Calculations on Nb in Fddd (ε_biax = +0.75% in the (010) plane) with GFN1-xTB (tight binding) (remark: doubtful: it relaxed to a cell whose proportions differ from the given one's by over 8%) yield a strain energy of 0.580 meV atom⁻¹ and a ⟨σ∥⟩ (tension positive) of 0.533 GPa.